Simulation summary

Compound	Case	Theory	Remark	Surface free energy [J m-2]
(10-10) surface of α (corundum, R-3c) Ga2O3	with water at a chemical potential of -1.5 eV from a free molecule's energy at 0 K, lowest termination found	r2SCAN+rVV10	this method missed its lab check	1.75
(10-10) surface of hexagonal (P-3m1) La2O3	with water at a chemical potential of -1.0 eV from a free molecule's energy at 0 K, lowest termination found	r2SCAN+rVV10	this method missed its lab check	0.53
(0001) surface of wurtzite (P63mc) ZnO	with water at a chemical potential of -1.5 eV from a free molecule's energy at 0 K, lowest termination found, mean of both sides, with OH⁻ added on the polarization's positive face and H⁺ added on its negative one	r2SCAN+rVV10	this method missed its lab check	1.28
(101)-oriented surface of P21/c monoclinic ZrO₂	with water at a chemical potential of -1.5 eV from a free molecule's energy at 0 K, lowest termination found	r2SCAN+rVV10	this method missed its lab check	1.59